Computed values

r2SCAN meta-GGA run on β-Hf2O(PO4)2, Vac_O^{×} defect, site 8f at 0 0.06 0.62, O-rich finished: unrelaxed formation energy = 5.39 eV, change of net moment = 0.0 μB